Calculated properties

formula  case  theory  remark  result
solution-phase reaction HF + SiF<sub>3</sub>(SiF<sub>3</sub>) → SiHF<sub>3</sub> + SiF<sub>4</sub> (solvent: water)  undissociated solutes at 1 mol L⁻¹ in pure water, no explicit solvent molecules  r2SCAN-D4/SMD//B3LYP-D4  checked against only a few measurements; the continuum hydrates HF too weakly  free-energy change ΔG from reactants to products at 25 °C -165.8 kJ mol⁻¹
the aqueous reaction NH2OH + SiH(OH)2(SiH3) → Si(OH)2(ONH2)(SiH3) + H2  undissociated molecules at 1 mol/L in pure water, no explicit solvent  LC-ωPBE-D3(BJ)/SMD//B3LYP-D4  checked against only a few measurements  free-energy change ΔG from reactants to products at 25 °C -73.9 kJ mol⁻¹
aqueous reaction H3PO4 + Ga(OH)2(NHGaF2(H2O))(H2O) → P(O)(OH)2(OGaF2(H2O)) + Ga(OH)2(NH2)(H2O)  undissociated solutes at 1 mol L⁻¹ in pure water, no explicit solvent molecules  LC-ωPBE-D3(BJ)/SMD//B3LYP-D4  checked against only a few measurements  free-energy change ΔG from reactants to products at 25 °C -29.3 kJ mol⁻¹
reaction H<sub>2</sub>O<sub>2</sub> + Zr(OH)<sub>3</sub>(OZrF<sub>2</sub>(OH)) → ZrF<sub>2</sub>(OH)(OOH) + Zr(OH)<sub>4</sub> in aqueous solution  undissociated solutes at 1 mol L⁻¹ in pure water, no explicit solvent molecules  ωB97M-V/SMD//B3LYP-D4  checked against only a few measurements  free-energy change ΔG from reactants to products at 25 °C 2.7 kJ mol⁻¹; change in electronic energy on reaction 22.3 kJ mol⁻¹
solution-phase reaction HF + Hf(OH)<sub>3</sub>(NH<sub>2</sub>) → NH<sub>3</sub> + HfF(OH)<sub>3</sub> (solvent: water)  undissociated solutes at 1 mol L⁻¹ in pure water, no explicit solvent molecules  DLPNO-CCSD(T)/CBS//B3LYP-D4 plus ωB97M-V/SMD solvation  checked against only a few measurements; the continuum hydrates HF too weakly  free-energy change ΔG from reactants to products at 25 °C -124.9 kJ mol⁻¹
reaction H<sub>3</sub>PO<sub>4</sub> + SiF<sub>3</sub>(OHf(OH)<sub>3</sub>) → SiF<sub>3</sub>(OP(O)(OH)<sub>2</sub>) + Hf(OH)<sub>4</sub> in aqueous solution  undissociated solutes at 1 mol L⁻¹ in pure water, no explicit solvent molecules  LC-ωPBE-D3(BJ)/SMD//B3LYP-D4  checked against only a few measurements  free-energy change ΔG from reactants to products at 25 °C 53.6 kJ mol⁻¹
solution-phase reaction SiF<sub>3</sub>(SiH<sub>2</sub>F) + H<sub>2</sub>O → SiH<sub>3</sub>F + SiF<sub>3</sub>(OH) (solvent: water)  undissociated solutes at 1 mol L⁻¹ in pure water, no explicit solvent molecules  LC-ωPBE-D3(BJ)/SMD//B3LYP-D4  checked against only a few measurements  free-energy change ΔG from reactants to products at 25 °C -123.1 kJ mol⁻¹
aqueous reaction H3PO4 + H8O7Si5 (SMILES O[Si]12O[SiH2]O[SiH](O[SiH2]O1)O[SiH2]O2) → H2O + H9O10PSi5 (SMILES O=P(O)(O)O[Si]12O[SiH2]O[SiH](O[SiH2]O1)O[SiH2]O2)  undissociated solutes at 1 mol L⁻¹ in pure water, no explicit solvent molecules  r2SCAN-D4/SMD//B3LYP-D4  checked against only a few measurements  free-energy change ΔG from reactants to products at 25 °C 17.4 kJ mol⁻¹